r2SCAN predicts that Mg$_2$Ni$_4$Si$_3$ [Cmce, #64] has a cell volume per atom of 13 Å3/atom.
r2SCAN predicts that Cs$_4$Pu$_3$Si$_4$O$_{17}$ [C2/m, #12] has a cell volume per atom of 18 Å3/atom.